First-principles data

At the LDA level, Rh3Co3Al2 in P-6m2 (remark: doubtful) shows a ΔH_f of -0.31 eV/atom.